Calculated properties

compound; space group; functional; result
CdBiSb; C2/m; r²SCAN+rVV10; bulk resistivity times mean free path along the axis where the product is largest 14.4 ×10⁻¹⁶ Ω m²
Cu2Au4Al; I4/mmm; r²SCAN; "elastic tensor component C11 171 GPa; elastic tensor component C12 123 GPa; elastic tensor component C13 128 GPa; elastic tensor component C33 144 GPa; elastic tensor component C44 62.6 GPa; elastic tensor component C66 46.6 GPa"
Cu3TiTe3Se; R3m; r²SCAN+rVV10; "λ_dip (reflectance) 420 nm; reflectance at the local minimum of the reflection spectrum 30 %"
SrPtBr6; C2/c; r²SCAN+rVV10; computed min. direct gap (incl. SOC) 1.60 eV
Sr5P8; C2/m; r²SCAN+rVV10; "G 35.1 GPa; Young's modulus 85.7 GPa; Poisson's coefficient ν 0.22; theoretical density 3.42 g cm⁻³; bulk modulus of elasticity 50.9 GPa; universal anisotropy index A^U 0.39"
Hf3RhIrCuAl3; P-6; r²SCAN; "G 78.9 GPa; Young's modulus 204 GPa; Poisson's coefficient ν 0.29; theoretical density 10.8 g cm⁻³; bulk modulus of elasticity 164 GPa; universal anisotropy index A^U 0.92"
CsMnF4·2H2O; C2/c; r²SCAN+U; "valence band edge splitting ΔEv between spin channels 1.65 eV; width of the fully spin-polarized energy window above the CBM 1.97 eV"
MgSbF5; P21/c; r²SCAN; "electron effective mass for density of states calculations 0.93 mₑ; Nc at 300 K 2.3e+19 cm^-3; energy distance from the lowest conduction band to the next 0.51 eV; hole effective mass mh* 3.2 mₑ; hole density-of-states effective mass 6.6 mₑ; hole effective density of states (Nv) at 300 K 4.2e+20 cm^-3"
Sr5TaN5; Pbcm; r²SCAN shifted to the HSE06 gap; "computed absorption threshold measured from the band-gap energy 0.47 eV; threshold energy for direct absorption of 10 per micrometer 3.18 eV; direct absorption coefficient at 589 nm 0.00 per μm; ideal solar conversion efficiency of a 0.5 micron thick PV cell without phonon-assisted absorption 11.6 %"
Fe3Rh; Fm-3m; r²SCAN; volume 12.6 Å^3/atom
C8H7N3O4; P-1; r²SCAN+rVV10; "G 8.1 GPa; Young's modulus 21.4 GPa; Poisson's coefficient ν 0.31; theoretical density 1.71 g cm⁻³; bulk modulus of elasticity 15.1 GPa; universal anisotropy index A^U 9.4"
Mn(SO4)(OH)·2H2O; P21/c; r²SCAN+U+rVV10; "G 28.1 GPa; Young's modulus 71.0 GPa; Poisson's coefficient ν 0.26; theoretical density 2.68 g cm⁻³; bulk modulus of elasticity 47.2 GPa; universal anisotropy index A^U 0.65"